ωB97M-V with measured sublimation enthalpies run on reaction Ru(acac)2(CO)2(g) + 18 N2O(g) → Ru(s) + 12 CO2(g) + 7 H2(g) + 18 N2(g), acac: acetylacetonate (remark: this method missed its lab check) finished: heat of reaction at 298 K (ΔH) = -53.44 eV
r2SCAN+rVV10 run on slab of Pca2_1 Hf0.5Zr0.5O2(001) in contact on both sides with the (001) surface of short-circuited tantalum electrodes, 8 cation planes thick, ordered alloy, bcc Ta strained to fit the film, abrupt single-domain model, polarization counted from cubic fluorite, planes counted from the interface that the polarization points away from (remark: not checked against measurements) finished: cation–anion polar displacement along the film normal in cation plane 2 = 0.26 Å, cation–anion polar displacement along the film normal in cation plane 3 = 0.28 Å, cation–anion polar displacement along the film normal in cation plane 4 = 0.28 Å, cation–anion polar displacement along the film normal in cation plane 5 = 0.28 Å, cation–anion polar displacement along the film normal in cation plane 6 = 0.28 Å, cation–anion polar displacement along the film normal in cation plane 7 = 0.27 Å
RPBE + transition-state theory with r2SCAN vibrations run on Al2Ca (space group Fd-3m), Al on Ca's site paired with one Ca vacancy (remark: the same calculation in r2SCAN missed its lab check on diffusion in compounds) finished: log10 D_d (D_d in cm²/s, diffusivity of the defect itself, T = 300 °C) = -11.5
transition-state theory on HSE06-D3(BJ)//r2SCAN+rVV10 run on H/Si(001)-(2×1) with one subsurface As atom under the active site, reaction H* + H* → H2(g) (recombinative desorption) at the two atoms of one dimer (Si-H and Si-H), surface supercell of 2.36 nm² (remark: r2SCAN+rVV10 missed its lab check on barriers; its electronic state is in doubt) finished: log10 of the rate constant in s⁻¹ at 400 °C = -2.5, log10 of the rate constant in s⁻¹ at 600 °C = 1.3, log10 of the rate constant in s⁻¹ at 800 °C = 3.7, log10 of the rate constant in s⁻¹ at 1000 °C = 5.3
rev-vdW-DF2 run on SiH* on Si-terminated Mo3Si(110) (remark: some starts fell apart, so it may be short-lived) finished: nearest-neighbour distance from adsorbate Si to surface Si = 2.47 Å, minimum adsorbate–surface Si–Mo distance = 2.51 Å, adsorbate Si–H bond length = 1.50 Å
ωB97M-V//ωB97X-D3(BJ) run on gas-phase dissociative ionization e⁻ + Ta(NEt)Br3 → Ta(NEt)Br2 + Br⁺ + 2 e⁻ (remark: not checked against measurements) finished: E_th (thermochemical, 0 K) = 15.83 eV
transition-state theory on RPBE with r2SCAN+rVV10's prefactor run on Cu self-adatom at a close-packed step on Cu(100), Ge impurities filling alternate edge positions (remark: the same calculation in r2SCAN+rVV10 missed its lab check on barriers; the added element's arrangement is assumed) finished: terrace diffusion hop rate per path at 25 °C = 7300 s⁻¹, terrace diffusion hop rate per path at 100 °C = 410000 s⁻¹, terrace diffusion hop rate per path at 250 °C = 4e+07 s⁻¹, terrace diffusion hop rate per path at 400 °C = 5.1e+08 s⁻¹
transition-state theory on rev-vdW-DF2//r2SCAN+rVV10 run on a-SiO2 (4.1 OH/nm²), CF3COOH adsorbed, supercell area of 1.45 nm² (remark: not checked against measurements; one patch of a glass that a learned potential made; the slab has a lower form) finished: Arrhenius E_a for molecular desorption at 250 °C = 0.82 eV, log10 of the first-order rate constant for molecular desorption in s⁻¹ at 150 °C = 8.0, log10 of the first-order rate constant for molecular desorption in s⁻¹ at 250 °C = 9.9, log10 of the first-order rate constant for molecular desorption in s⁻¹ at 350 °C = 11.1, log10 of the first-order rate constant for molecular desorption in s⁻¹ at 450 °C = 12.0
PBE0-D3(BJ)//ωB97X-D3(BJ) run on the gas-phase dissociative electron attachment e⁻ + SbO2 → SbO⁻ + O (remark: not checked against measurements) finished: E_th (thermochemical, 0 K) = 1.43 eV
PBE0-D3(BJ)//ωB97X-D3(BJ) run on the gas-phase dissociation SiH2FI → SiHFI + H (remark: not checked against measurements) finished: 0 K bond dissociation energy = 3.66 eV
ωB97M-V without VV10//ωB97X-D3(BJ) run on gaseous CoBr(CO), name: bromo(carbonyl)cobalt (remark: not checked against measurements) finished: mean static electronic polarizability volume α′ = 10.1 Å^3
a collision-limit estimate on CCSD(T)//PBE0-D3(BJ) run on gas-phase reaction W(O)Et4 → W(O)Et3 + Et (remark: not checked against measurements) finished: log₁₀ of the upper-bound high-pressure-limit rate coefficient in s⁻¹ at 200 °C = 1.0, log₁₀ of the upper-bound high-pressure-limit rate coefficient in s⁻¹ at 300 °C = 4.6, log₁₀ of the upper-bound high-pressure-limit rate coefficient in s⁻¹ at 400 °C = 7.0
r2SCAN+rVV10 run on Br2 adsorbed on Si(100)-(2×1) with one OH and one H per dimer, all OH on the same side of the row, not dissociated, surface concentration 0.85E14 cm-2 (remark: at best metastable, as a reacted form is lower in r2SCAN+rVV10) finished: surface distortion energy = 0.05 eV, E_def(adsorbate) = 0.02 eV, interaction term of the adsorption energy, with adsorbate and surface in their deformed geometries = -0.57 eV, nonlocal dispersion contribution to the adsorption energy = -0.16 eV, ΔZPE of adsorption = 0.01 eV, highest harmonic ν̃ of the adsorbate = 283 1/cm
ωB97M-V/C-PCM//B3LYP-D4 run on HF-induced splitting of SiF3-OSi(OH)3 (SiO2 model cluster) at its Si–O bond under aqueous conditions, associative attack at 1 molar etchant, with 3 more water molecules included explicitly (remark: this method missed its lab check; in ωB97M-V/SMD it lies below a neighboring minimum, so is no barrier from that side) finished: ΔG(TS3, H transfer) vs. separated reactants at 25 °C = 14.7 kJ mol⁻¹
r²SCAN run on amorphous In-Ga-Zn-O (In:Ga:Zn = 3:1:1), O atom (bonded to 1 In, 1 Ga and 1 Zn at 1.86 to 2.14 Å), quenched, defect-free, sample ID 1 (remark: such values missed their lab check; a learned potential made the glass) finished: C_Q (e²qQ/h) of ¹⁷O = 3.30 MHz, asymmetry parameter of the nuclear quadrupole interaction = 0.88
one-shot HSE06 on r2SCAN+rVV10 orbitals and geometries run on Pca2_1 Hf0.5Zr0.5O2 (101) slab in vacuum (4 cation layers), polarization along the c axis, alternating Hf/Zr layers, bare surfaces (remark: not checked against measurements) finished: bulk energy difference ΔE, parent phase minus monoclinic (P21/c) phase = 66.1 meV per cation
ωB97M-V/SMD//B3LYP-D4 run on water attack on the SiN_x model cluster Si(OH)3-NH2 in the aqueous phase with rupture of the Si–N bond, neat H₂O, associative path, 2 added explicit H₂O (remark: this method missed its lab check) finished: Gibbs free energy of the reactant complex relative to the separated reactants at 25 °C = 10.0 kJ mol⁻¹, G(TS1) − ΣG(isolated reactants) at 25 °C (Si–O bond formation and 2 H transfers) = 60.3 kJ mol⁻¹, G_rel of the intermediate (adduct, 25 °C, separated reactants as reference) = -7.1 kJ mol⁻¹, free energy of the second transition state (Si–N bond breaking) relative to the isolated reactants at 25 °C = 4.2 kJ mol⁻¹, free energy of the product complex with respect to the isolated reactants at 25 °C = -35.1 kJ mol⁻¹
LAK ΔSCF on r2SCAN geometries run on InGaZnO4 (amorphous, low density, 5.53 g/cm³), In atom (neighbours O at 2.05, 2.08, 2.13, 2.20 and 2.26 Å; nearest metal Zn at 3.10 Å; 2.15 Å from the defect) at an O vacancy (charge +2; the missing O was bonded to 2 In, 1 Ga and 1 Zn; nearest metals Ga at 2.0 Å, Zn at 2.0 Å, In at 2.2 Å, In at 2.7 Å and In at 2.8 Å) (remark: not checked against measurements; a learned potential made the glass; without the cell's charged background, about 0.2 eV higher per unit of positive charge) finished: In 3d binding energy relative to the average for indium in the defect-free film = 0.59 eV
r2SCAN+rVV10 with HSE06 band edges run on InSb, phosphorus interstitial, dopant-favourable growth limit, μ_P − μ_P(elemental) = -0.3 eV (remark: an unsure finite-size correction; a lower state may be missing; not checked against measurements) finished: defect formation energy ΔH_D,q (q = +1, E_F = E_V) = 2.15 eV, defect formation energy ΔH_D,q (q = -1, E_F = E_V) = 3.35 eV, defect formation energy E^f for a mid-gap Fermi level = 2.33 eV
rev-vdW-DF2 run on In/InAs(110) (single adatom, bare surface) (remark: the same calculation in r2SCAN+rVV10 missed its lab check on barriers) finished: minimum activation energy for surface diffusion by hopping = 0.169 eV, adatom migration barrier for hopping in the second most favorable direction = 0.513 eV
RPBE//r2SCAN+rVV10 run on AlN(10-10), with one OH on each top Al and one H on each top N, after replacing 6.5 OH per nm² by F, cell area 0.93 nm² (remark: the starting surface has a lower form) finished: vacuum level shift relative to the unmodified surface, referenced to the electrostatic potential deep in the slab = 1.54 eV
HSE06 (partly with r2SCAN force constants) + T-matrix and Boltzmann transport run on AlAs, molybdenum substituting for aluminum, 1 × 10^20 defects per cm^3, each with charge +1 and 2 unpaired electrons, no phonon scattering by free carriers (remark: the same calculation in r2SCAN missed its lab check on dopants that give free carriers; the defect's scattering is probably a little low; leaves out scattering by the defect's spin or reorientation) finished: mean phonon-defect scattering rate at 0.5 THz (force-constant perturbation only) = 0.010 ns⁻¹, mean phonon-defect scattering rate at 1 THz (force-constant perturbation only) = 0.18 ns⁻¹, mean phonon-defect scattering rate at 1.5 THz (force-constant perturbation only) = 1.1 ns⁻¹, mean phonon-defect scattering rate at 2 THz (force-constant perturbation only) = 4.0 ns⁻¹, mean phonon-defect scattering rate at 3 THz (force-constant perturbation only) = 35 ns⁻¹, mean phonon-defect scattering rate at 4 THz (force-constant perturbation only) = 34 ns⁻¹
r2SCAN+rVV10 run on monolayer MoS2, after replacing 2.9 S per nm² by Cl, reaction S(surface) + HCl(g) + 1/2 H2(g) → Cl(surface) + H2S(g), 1.40 nm² cell (remark: not checked against measurements) finished: average reaction energy from zero to this coverage = 1.66 eV, mean reaction energy between 1.4 nm⁻² and this coverage = 1.63 eV
GGA-PBEsol run on r-TiO2 (rutile phase), (111) film strained 25% of the way to the lattice of SnO2, space group C2, the ideal rutile cell's axes a ≤ b, single domain at 0 K and fixed strain (remark: the same calculation in r2SCAN+rVV10 missed its lab check; its symmetry isn't settled; undoped rutile TiO2 comes out much too soft) finished: average static dielectric constant = 424, static dielectric constant perpendicular to the film = 361, static dielectric constant along a = 220, static dielectric constant along b = 220, static ε_r along c = 830
DD-r2SCAN run on monoclinic HfO2 (space group No. 14), iridium interstitial, total magnetization (μB): 1 for q = 0, 0 for q = -1, metastable minimum for q = 0 (remark: one charge is never the lowest (negative U)) finished: (-/0) defect level above the top of the valence band = 3.93 eV, (-/0) defect level below the bottom of the conduction band = 2.65 eV
r2SCAN+rVV10 run on rutile TiO2 supercell (16 formula units) containing 1 oxygen vacancy and 1 Mg substituting for Ti, most stable configuration found, cell and ions fully relaxed, Cm symmetry, ideal rutile axes (a ≤ b) (remark: this method missed its lab check; the cell is polar, so this may be a frozen ferroelectric's response; undoped rutile TiO2 comes out much too soft) finished: soft phonon frequency for polarization along a = 58 1/cm, ω_soft (E ∥ b) = 58 1/cm, frequency of the soft mode polarized along c = 52 1/cm, soft-mode fraction of the ionic dielectric constant along a = 0.36, proportion of the ionic dielectric response along b arising from the soft phonon = 0.36, relative contribution of the soft mode to the lattice dielectric constant along c = 0.48
rev-vdW-DF2 run on CHNH2* → NH2* + CH* on Si-terminated C54-TiSi2(111) (remark: not checked against measurements) finished: reaction energy at infinite separation of the adsorbed species = -0.87 eV
HSE run on β-Si3N4, titanium interstitial, total magnetization (μB): 2 for q = 0, 1 for q = -1, metastable minimum for q = 0 (remark: one charge is never the lowest (negative U); such values missed their lab check) finished: luminescence band width at 0 K for capture of an electron by the defect with charge 0 = 0.44 eV, PL FWHM (0 K, hole capture, initial charge -1) = 0.53 eV
B2GP-PLYP-D3(BJ)//ωB97X-D3(BJ) run on gaseous Hf(SiH3)(OMe)3, name: trimethoxo(silyl)hafnium (remark: not checked against measurements; the ion is at best metastable) finished: vertical photodetachment energy of the anion = 0.83 eV
PBE0-D3(BJ)//ωB97X-D3(BJ) run on gas-phase EI fragmentation IrCl3(OH) + e⁻ → [IrCl2(OH)]⁺ + Cl + 2e⁻ (remark: not checked against measurements) finished: E_th (thermochemical, 0 K) = 11.53 eV
CCSD(T)//ωB97X-D3(BJ) run on the gas-phase dissociative ionization e⁻ + CoCl(CO) → Co(CO) + Cl⁺ + 2 e⁻ (remark: not checked against measurements) finished: E_th (thermochemical, 0 K) = 17.55 eV
GGA-PBEsol run on anatase TiO2/HfO2 (001) superlattice, 2 and 2 cation planes in turn, stress-free, space group P21/m, the ideal anatase cell's axes a ≤ b, single domain at 0 K and fixed strain (remark: the same calculation in r2SCAN+rVV10 missed its lab check) finished: static relative permittivity ε_r (lowest principal value) = 12.6, principal static dielectric constant ε_2 (ε_1 ≤ ε_2 ≤ ε_3) = 27.4, highest principal value of the static permittivity tensor = 52.0